First-principles data

Formula & Space group & Case & Functional & Remark & Result \\
\hline
Fe-substituted polar orthorhombic HfO$_{2}$ with Fe on 12.5% of cation sites and 3.12% of the O sites vacant to compensate it & - & no applied stress, one SQS realization with cell contents Hf$_{28}$Fe$_{4}$O$_{62}$ & r2SCAN+rVV10 & not checked against measurements & mean optical permittivity 4.89 \\
uncovered (111) face of CoSi$_{2}$ with a terminal silicon–cobalt–silicon trilayer & - & surface Co atom (bonded to 7 Si, and to I of the adsorbate; 0.5 Å below the adsorbate-free surface's top heavy atom) beside reacted HI (split into I (on Co and Si) and H (on Co)), adsorbed at an areal density of 0.91/nm² & r2SCAN+rVV10 & other products may be lower & shortest bond length Co-Si 2.29 Å; longest bond length Co-Si 2.36 Å; bond length Co-I (to the adsorbate) 2.63 Å \\
a-SiO$_{2}$ (4.1 OH/nm²) & - & loss peak (mostly the O-H stretch of hydrogen-bonded OH bonded to Si; the lower in wavenumber of 2 such) in the infrared difference spectrum (after less before, reacting groups only, field normal to the surface, 20 cm-1 line width) of the step O-H* + HfCl4 → O-HfCl3* + HCl, 1.5 nm² per periodic cell & r2SCAN+rVV10 & such values missed their lab check in r2SCAN+rVV10; one small patch, and a learned potential made the glass; the product may have lower forms & harmonic wavenumber 3514 cm-1 \\
gaseous Pt(CH3)2(cod) & - & cod: 1,5-cyclooctadiene & PBE0-D3(BJ) & - & shortest Pt-C distance (centre to ligand) 2.052 Å; longest Pt-C distance (centre to ligand) 2.223 Å; intrinsic atomic orbital charge on the central Pt 0.76 e; Bader charge on the central Pt 0.41 e \\
ZnInGaO$_{4}$ & R3m, No. 160 & $\mathrm{Mn_{i}}$ defect & r2SCAN with HSE06 band edges & a lower state may be missing; less sure for a partly filled d or f shell; an unsure finite-size correction; the host's gap may be too narrow; the guest may have taken a host atom's site & transition level above valence band (+4/+3) 0.45 eV; transition level below conduction band (+4/+3) 2.57 eV; transition level above valence band (+3/+2) 1.86 eV; transition level below conduction band (+3/+2) 1.16 eV \\
monoclinic HfO$_{2}$ & - & $\mathrm{H_{i}}$ defect, net magnetization 1 μB (q = 0), 0 μB (q = -1) & hybrid DFT (HSE06) & one charge is never the lowest (negative U); such values missed their lab check & emission width at 0 K (electron capture at charge 0) 0.60 eV \\
gaseous trifluoroacetylacetone (enol) (Htfac) & - & C atom (bonded to 3 F and C), isolated molecule & PBEsol ΔSCF on r2SCAN+rVV10 geometries & - & core-level C 1s binding energy (from the vacuum level, calibrated to one measured line) 298.04 eV; core-level C 1s binding-energy shift (relative to C bonded to 4 H in gaseous CH4) 7.20 eV \\
W(110) with 8.0×10¹⁴ cm⁻² F adsorbed on the terrace & - & etch step *WF4 + *F → WF5(g) (the W is an adatom, and takes F from the terrace), 1.13 nm² slab cell & r2SCAN+rVV10 & not checked against measurements; the open-shell product is less sure & reaction energy (to the separated products) 4.64 eV; desorption energy of the gaseous product 4.01 eV \\
Sr impurity replacing Hf at the 180° DW on (010) in the polar o-phase (Pca2_1) of Hf$_{0.5}$Zr$_{0.5}$O$_{2}$ & - & wall propagation with O ions staying in their original cation tetrahedra, tetragonal pattern conserved, in-register polar layers, layer-by-layer cation alternation along the c axis, defect in charge state -2 at (0, 0, 0) of the nonpolar parent phase's cell, 1 defect per 53 Å² of domain wall & LDA on r2SCAN+rVV10 geometries & not checked against measurements & barrier for the same area of wall without the defect 0.080 eV \\
the reaction H2* → 2 H* on Rh(211) precovered with 15.0 H per nm² & - & 1.07 nm² cell & rev-vdW-DF2 & this method missed its lab check on clean surfaces' barriers; getting through the layer probably has a higher barrier; the top lies below the separated reactants or products & reverse activation barrier from the separately adsorbed products 0.62 eV; energy of the transition state relative to the gas-phase reactant -0.11 eV \\
nonpolar o-phase (Pbcn) Hf$_{0.5}$Zr$_{0.5}$O$_{2}$ (010) film with 8 layers of metal ions and vacuum on both sides & - & indexed with a = 4.9 Å, b = 5.7 Å, c = 5.2 Å, alternating Hf/Zr layers, no adsorbates & r2SCAN+rVV10 & not checked against measurements & mean bond length of O bound to 2 cations (at the face with the lower vacuum level) 2.01 Å; mean Bader charge of O bound to 2 cations (at the face with the lower vacuum level) -1.27 e; mean bond length of O bound to 3 cations (at the face with the lower vacuum level) 2.08 Å; mean Bader charge of O bound to 3 cations (at the face with the lower vacuum level) -1.32 e \\
Cu-atom interstitial in amorphous SiCN:H film material with hydrogen concentration of 39 at.% & - & 0 charge state, average over supercells & PBEsol on r2SCAN geometries & not checked against measurements; the glass is a bond-switching model & barrier to migrate 10 Å from its lowest site 1.48 eV \\
gaseous WF5Cl & - & name: chloropentafluorotungsten & ωB97M-V without VV10//ωB97X-D3(BJ) & not checked against measurements & mean static electronic polarizability 9.16 Å³ \\
the gas-phase dissociative electron attachment e⁻ + Au(PH3) → Au⁻ + PH3 & - & - & B2GP-PLYP-D3(BJ)//ωB97X-D3(BJ) & not checked against measurements & thermochemical threshold energy at 0 K -1.23 eV \\
Ca-substituted polar orthorhombic ZrO$_{2}$ with Ca on 3.12% of cation sites and 1.56% of the O sites vacant to compensate it & - & epitaxially strained to the (001) plane of the polar phase at -1% biaxial strain, in its own lowest-energy orientation, single Zr$_{31}$CaO$_{63}$ SQS & r2SCAN+rVV10 & - & mean Bader charge of Ca 1.58 e; mean Bader charge of Zr 2.69 e; mean Bader charge of O -1.35 e \\
CH3CH(CH3)NC(CH2)NCH(CH3)CH3 adsorbed on Si-terminated NiSi2(111) & - & - & r2SCAN+rVV10//rev-vdW-DF2 & the same calculation in rev-vdW-DF2 missed its lab check & formation energy (against CH4(g), NH3(g) and H2(g)) 6.36 eV \\